At the PBEsol level, the band of the scissor of NH2 bonded to Si (6 modes per cell) at the reacting site after the step N-H* + MoF6 → N-MoF5* + HF on (0001) face of beta-Si3N4 carrying 6.0 NH2 sites and 6.0 NH sites per nm² (in-plane cell area of 1.5 nm²) (remark: not checked against measurements; the product may have lower forms) shows a per-cell infrared absorption intensity for light polarized normal to the surface of 150 km/mol.